Calculated properties

Cu₂MnPt [I4/mmm] / GGA-PBEsol / N(E) within ~0.2 eV of EF 0.414 states/eV per atom / mean carrier speed at the Fermi energy 5.837 10⁵ m/s / spin polarization near the Fermi level -12.94 % / modulus of rigidity (Hill average) 68.81 GPa / Hill-averaged Young's modulus 183.3 GPa / elastic tensor component C11 237.6 GPa
Bi₂OPb₄ [I4/mmm], at the lattice parameters of Ca₄Bi₂O / TASK / N(E) within ~0.2 eV of EF 0.138 states/eV per atom
BaCuIr₂ [R3m], -2.4% biaxial strain parallel to (0001) / HSE12s+SOC / N(E) within ~0.2 eV of EF 0.742 states/eV per atom / mean carrier speed at the Fermi energy 3.331 10⁵ m/s / ΔE vs. the undeformed cell 27.94 meV per atom / average in-plane stress (tensile positive) -8.503 GPa
Ir₇Ti [Fm-3m] / GGA-PBEsol / N(E) within ~0.2 eV of EF 0.615 states/eV per atom
GeNbRu₂ [Fm-3m] / HSE06 / N(E) within ~0.2 eV of EF 1.131 states/eV per atom / mean carrier speed at the Fermi energy 2.305 10⁵ m/s
In₂PtRh [P4/mmm] / vdW-DF3-opt1 / N(E) within ~0.2 eV of EF 0.430 states/eV per atom
gamma titanium monoaluminide / HSE06 / N(E) within ~0.2 eV of EF 0.553 states/eV per atom / mean carrier speed at the Fermi energy 5.457 10⁵ m/s
Ru3RhAl4 [Pmmm] / r2SCAN+rVV10 / N(E) within ~0.2 eV of EF 0.631 states/eV per atom
MnNi3S4 [P-43m], -0.75% biaxial strain in the (110) plane / v2-sregTM / N(E) within ~0.2 eV of EF 0.543 states/eV per atom
Al₄LaRhSi₂ [P4/mmm] / SG4 / N(E) within ~0.2 eV of EF 0.317 states/eV per atom
SrRhGa [P4/nmm] / r²SCAN / N(E) within ~0.2 eV of EF 0.235 states/eV per atom
C₂HfSi [Pmn2₁] / HSE06 / N(E) within ~0.2 eV of EF 0.104 states/eV per atom
CaRu₂Sb₂ [I4/mmm], at the lattice parameters of LaRu₂Sb₂ / r²SCAN / N(E) within ~0.2 eV of EF 0.326 states/eV per atom / isotropically averaged Drude plasma energy 3.579 eV / basal-plane Drude plasma energy ħω_p 3.179 eV / unscreened plasma frequency along c 4.269 eV / ρ0λ averaged over transport directions 22.69 10⁻¹⁶ Ω m² / ρλ perpendicular to the c-axis 27.33 10⁻¹⁶ Ω m²
PtRuW₂ [Cmmm] / SOGGA11 / N(E) within ~0.2 eV of EF 0.577 states/eV per atom / mean carrier speed at the Fermi energy 5.369 10⁵ m/s
CuGe₃Sr [I4mm] / PBEsol+SOC / N(E) within ~0.2 eV of EF 0.233 states/eV per atom
MgPd₅ [Cmmm] / r²SCAN / N(E) within ~0.2 eV of EF 0.969 states/eV per atom
TiMoSi3C5 [P3m1], +1% biaxial strain in the (0001) plane / GGA-PBEsol / N(E) within ~0.2 eV of EF 0.333 states/eV per atom / ΔE vs. the undeformed cell 3.025 meV per atom / average in-plane stress (tensile positive) 4.286 GPa
Pd₇Sr [Fm-3m], at the lattice parameters of CaPd₇ / HSE06 / N(E) within ~0.2 eV of EF 0.954 states/eV per atom
HfTa₂W₃ [Amm2] / HSE06 / N(E) within ~0.2 eV of EF 0.713 states/eV per atom
BaRh3Al2 [P6/mmm], on the lattice of BaRh3Sn2 / r2SCAN+SOC (remark: doubtful: the k-mesh, or the interpolation on it, may be too coarse) / N(E) within ~0.2 eV of EF 0.527 states/eV per atom
AgAlZr₂ [Pmm2] / LDA+SOC / N(E) within ~0.2 eV of EF 0.764 states/eV per atom / mean carrier speed at the Fermi energy 2.931 10⁵ m/s
C₃Nb₄V₂ [P31m] / LDA / N(E) within ~0.2 eV of EF 0.565 states/eV per atom
Mo₅Nb₃ [Amm2] / LDA / N(E) within ~0.2 eV of EF 0.572 states/eV per atom
MgSe₅Sn₄ [R-3m] / LDA+SOC / N(E) within ~0.2 eV of EF 0.036 states/eV per atom
GaMg₂ [P4/nmm] / LDA / N(E) within ~0.2 eV of EF 0.351 states/eV per atom
Ge₂PW₆ [P-62m] / vdW-DF-cx / N(E) within ~0.2 eV of EF 0.774 states/eV per atom
fluorite-type PtSn₂ [Fm-3m], +2% biaxial strain parallel to (111) / optB88-vdW / N(E) within ~0.2 eV of EF 0.416 states/eV per atom / mean carrier speed at the Fermi energy 8.318 10⁵ m/s / ΔE vs. the undeformed cell 5.158 meV per atom / average in-plane stress (tensile positive) 1.601 GPa
As₂Ni₂Sr [I4/mmm], +3% biaxial strain parallel to (100) / optB86b-vdW / N(E) within ~0.2 eV of EF 0.627 states/eV per atom / ΔE vs. the undeformed cell 13.42 meV per atom / average in-plane stress (tensile positive) 3.840 GPa
AgPPt₅ [P4/mmm] / LDA / N(E) within ~0.2 eV of EF 0.744 states/eV per atom
HfP2 [P6/mmm] / r2SCAN+SOC / N(E) within ~0.2 eV of EF 0.566 states/eV per atom / mean carrier speed at the Fermi energy 8.063 10⁵ m/s
MoPd₃ [R-3m], strained +2.25% in shear between [1-100] and [11-20] / GGA-PBEsol / N(E) within ~0.2 eV of EF 0.997 states/eV per atom / mean carrier speed at the Fermi energy 4.017 10⁵ m/s / ΔE vs. the undeformed cell 1.310 meV per atom / shear stress τ 1.096 GPa
SrPt2GeAl [I-4m2] / LAK / N(E) within ~0.2 eV of EF 0.438 states/eV per atom